First-principles data

We ran hybrid DFT (HSE06) on Cl-doped amorphous In-Zn-O (one Cl_O, In:Zn = 5:1) (mean of the values at the individual sites) (remark: a learned potential made the glass; not checked against measurements; a lower hop is often missed; one hop doesn't show how mobile it is) and found that its lowest single-hop barrier (charge +1, Cl moves to another place) is 1.97 eV. When interstitial O in amorphous In-Ga-Zn-O with an In:Ga:Zn atomic ratio of 4:2:3 (mean of the values at the individual sites) is calculated with DFT (r2SCAN) (remark: a learned potential made the glass; not checked against measurements; it may sooner change its charge at some sites; a lower hop is often missed; the sites that gave a value needn't be typical), the lowest single-hop barrier (charge -2, the spare oxide ion moves on) is 0.64 eV. We ran HISS on interstitial O in amorphous Ga-Zn oxide (Ga:Zn = 2:1) (mean over sites) (remark: a learned potential made the glass; not checked against measurements; a lower hop is often missed) and found that its lowest single-hop barrier (charge -2, the spare oxide ion moves on) is 1.03 eV. When interstitial molecular O₂ in amorphous InGaZnO₄ quenched at 3 K/ps (mean over sites beside voids) is calculated with HSE06 (relaxed in HSE06) (remark: a learned potential made the glass; not checked against measurements; it may sooner change its charge at most sites; a lower hop is often missed; one hop doesn't show how mobile it is; the sites that gave a value needn't be typical), the lowest single-hop barrier (charge 0, O2 moves to another place) is 1.69 eV.